First-principles data

| Compound | Case | Functional | Remark | Result |
|---|---|---|---|---|
| bare W(110) surface | reaction Mo(C6H6)2 → Mo(C6H6)* + C6H6* at a full inhibitor layer of acetic acid (bound by AcOH → C2H3O2* + ½ H2; 7.4 per nm²), 1.48 nm² cell | r2SCAN+rVV10 | not checked against measurements; a structure isn't fully relaxed; a surface atom is drawn up, over an unknown barrier; from a constrained structure, not a true saddle; includes a rearrangement of the surface; its electronic state is in doubt; the inhibitors move aside, over an unknown barrier | ΔE‡ relative to the separated reactants 9.33 eV; change in transition-state energy due to the inhibitor (inhibited − uninhibited, most favorable site on each) 13.03 eV |
| a-SiO2 with an OH site density of 4.1 sites/nm² | reaction O-H* + HfCp(NMe2)3 → O-Hf(C5H5)(NMe2)2* + HNMe2 (HfCp(NMe2)3 = (cyclopentadienyl)tris(dimethylamido)hafnium) at a full inhibitor layer of methanesulfonic acid (bound by MeSO3H + OH* → CH3SO3* + H2O; 3.4 per nm²), less one molecule per cell,, 1.45 nm² cell | optB88-vdW//r2SCAN+rVV10 | not checked against measurements; an unconfirmed saddle; one patch of a glass that a learned potential made; the slab has a lower form | ΔE‡ relative to the separated reactants -0.66 eV; activation energy from the adsorbed state 0.38 eV; change in transition-state energy due to the inhibitor (inhibited − uninhibited, most favorable site on each) 1.24 eV |
| bare Cu(111) surface | reaction HfCp(NMe2)3 → Hf(C5H5)(NMe2)2* + NMe2* (HfCp(NMe2)3 = (cyclopentadienyl)tris(dimethylamido)hafnium) at a full inhibitor layer of benzenethiol (bound by PhSH → C6H5S* + ½ H2; 5.4 per nm²), less one molecule per cell,, 1.48 nm² cell | r2SCAN+rVV10 | not checked against measurements; a surface atom is drawn up, over an unknown barrier; from a constrained structure, not a true saddle; the inhibitors move aside, over an unknown barrier | ΔE‡ relative to the separated reactants 3.25 eV; activation energy from the adsorbed state 3.94 eV; change in transition-state energy due to the inhibitor (inhibited − uninhibited, most favorable site on each) 4.02 eV |
| bare Ru(0001) surface | reaction AlMe3 → AlMe2* + Me* (AlMe3 = trimethylaluminium) at a full inhibitor layer of (dimethylamino)trimethylsilane (bound by SiMe3(NMe2) → SiC5H14N* + ½ H2; 1.9 per nm²), less one molecule per cell,, 1.57 nm² cell | r2SCAN+rVV10 | not checked against measurements; from a constrained structure, not a true saddle | ΔE‡ relative to the separated reactants -2.27 eV |
| bare Mo(110) surface | reaction MoO2Cl2 → MoO2Cl* + Cl* at a full inhibitor layer of trimethoxy(propyl)silane (bound by Si(nPr)(OMe)3 → SiC5H13O2* + CH2O* + ½ H2; 2.0 per nm²), less one molecule per cell,, 1.54 nm² cell | optB88-vdW//r2SCAN+rVV10 | not checked against measurements; an unconfirmed saddle | ΔE‡ relative to the separated reactants -4.73 eV; activation energy from the adsorbed state 0.24 eV |
| a-HfO2 with an OH site density of 6.7 sites/nm² | reaction O-H* + Ru(tmm)(CO)3 → O-Ru(CO)3(tmm·H)* (Ru(tmm)(CO)3 = tricarbonyl(trimethylenemethane)ruthenium) at a full inhibitor layer of trimethoxy(propyl)silane (bound by Si(nPr)(OMe)3 + H* → SiC5H13O2* + CH4O; 2.5 per nm²), 1.19 nm² cell | ωB97M-V//r2SCAN+rVV10 | not checked against measurements; from a constrained structure, not a true saddle; one patch of a glass that a learned potential made | ΔE‡ relative to the separated reactants 3.57 eV; activation energy from the adsorbed state 4.15 eV; change in transition-state energy due to the inhibitor (inhibited − uninhibited, most favorable site on each) 3.01 eV |
| non-crystalline Si3N4 with 4.3 surface NH2 and 4.3 surface NH per square nanometer | reaction N-H* + HfCp(OMe)3 → N-Hf(C5H5)(OMe)2* + MeOH (HfCp(OMe)3 = (cyclopentadienyl)trimethoxohafnium) at a full inhibitor layer of acetic acid (bound by AcOH + NH2* → C2H3O2* + NH3; 4.3 per nm²), 1.16 nm² cell | rev-vdW-DF2//r2SCAN+rVV10 | not checked against measurements; its edge-sharing tetrahedra may be unusually reactive; one patch of a glass that a learned potential made; the slab has a lower form | ΔE‡ relative to the separated reactants 0.86 eV; activation energy from the adsorbed state 1.46 eV; change in transition-state energy due to the inhibitor (inhibited − uninhibited, most favorable site on each) 1.23 eV; adsorbed-product state energy with respect to the isolated reactants 0.81 eV; reaction energy from the separated reactants to the separated products 0.85 eV |
| bare Co(0001) surface | reaction Hf(NMe2)4 → C8H23HfN4* + H* (by C-H scission; Hf(NMe2)4 = tetrakis(dimethylamido)hafnium) at a full inhibitor layer of (dimethylamino)trimethylsilane (bound by SiMe3(NMe2) → SiC5H14N* + ½ H2; 2.0 per nm²), 1.47 nm² cell | optB88-vdW//r2SCAN+rVV10 | not checked against measurements; an unconfirmed saddle; the inhibitors move aside, over an unknown barrier | ΔE‡ relative to the separated reactants -0.06 eV; activation energy from the adsorbed state 1.05 eV |
| amorphous SiCN:H dielectric whose H atomic fraction is 39% (represented by Si36N22C28H54) | reaction Si-H + HCl → Si-Cl + H2 of one molecule with one Si-H bond, at one 1.5 Å bond picked for a low transition state, with the attacked Si bonded to 1 H, 2 N and 1 C, and the leaving H to 1 Si | r2SCAN on r2SCAN+rVV10 geometries | barely checked against measurements; the glass is a bond-switching model; probably about 0.2 eV too low, to judge by coupled cluster on molecules | relative TS energy ΔE_TS (w.r.t. the gas-phase reactant and guest-free glass) 0.89 eV; ΔE‡ relative to the molecule's lowest minimum beside the bond 0.28 eV |
| a-Al2O3 with an OH site density of 7.2 sites/nm² | reaction AlMe3 → AlMe2* + Me* (AlMe3 = trimethylaluminium) at a full inhibitor layer of bis(dimethylamino)dimethylsilane (bound by SiMe2(NMe2)2 + H* → SiC4H12N* + C2H7N; 1.8 per nm²), 1.11 nm² cell | ωB97M-V//r2SCAN+rVV10 | not checked against measurements; from a constrained structure, not a true saddle; one patch of a glass that a learned potential made; the slab has a lower form; the true top may be higher | ΔE‡ relative to the separated reactants -0.29 eV; activation energy from the adsorbed state 1.39 eV; change in transition-state energy due to the inhibitor (inhibited − uninhibited, most favorable site on each) 0.99 eV |
| BPSG with an atomic ratio B:P:Si = 3:2:14 (modeled as Si28B6P4O75) | reaction Si-O + H2 → Si-H + H-O of one molecule with one Si-O bond, lowest found in a search over such bonds | PBE0-D3(BJ) on r2SCAN+rVV10 geometries | barely checked against measurements; the glass is a bond-switching model; probably about 0.2 eV too low, to judge by coupled cluster on molecules; a higher saddle may lie on the way | relative TS energy ΔE_TS (w.r.t. the gas-phase reactant and guest-free glass) 1.61 eV |
| bare TiN(100) surface | reaction Mo(NtBu)2(NMe2)2 → Mo(NtBu)2(NMe2)* + NMe2* (Mo(NtBu)2(NMe2)2 = bis(tert-butylimido)bis(dimethylamido)molybdenum) at a full inhibitor layer of butanal (bound by butanal → C4H7O* + ½ H2; 5.6 per nm²), 1.78 nm² cell | optB88-vdW//r2SCAN+rVV10 | not checked against measurements; from a constrained structure, not a true saddle; the inhibitors move aside, over an unknown barrier | ΔE‡ relative to the separated reactants 3.64 eV; change in transition-state energy due to the inhibitor (inhibited − uninhibited, most favorable site on each) 6.26 eV |